DFT results

* IrNi5Ge3 (Amm2): MACE-MPA-0 (machine-learned potential) bulk modulus 190 GPa
* SrPd2AsP3 (Imm2), +1.6% biaxial strain in the (010) plane: LDA volume 20.0 Å³/atom
* FeUAs2 (P4/nmm), +2% [100] uniaxial strain: PBEsol volume 16.7 Å³/atom
* Al4Ga2P3Sb3 (P-4m2), (001)-plane biaxial strain: -3.6%: HSE06 strain normal to the (001) plane 3.204 %
* RuCoAg2Al6 (P3m1): PBEsol energy of formation -0.32 eV/atom
* Pd2S3 (R-3): MS-PBEl density of states within about 0.2 eV of the Fermi level 0.343 states/eV per atom
* In5PdY3 (P-62m), -0.75% [1-100] uniaxial strain: PBEsol volume 23.2 Å³/atom
* Hf2ScAs (Cmcm): PBEsol volume 19.9 Å³/atom
* carbon diselenide (P42/mnm), P = 6 GPa: HSE06+D3 (remark: doubtful) hole mass (harmonic mean over directions) 0.427 m_e
* SnCu2S2Se (Cmc21): PBEsol bulk modulus 73 GPa
* CuZr6P2 (P-62m): HSE06 energy of formation -0.79 eV/atom
* AlMgNO (Pmc21): LAK hole mass (harmonic mean over directions) 1.514 m_e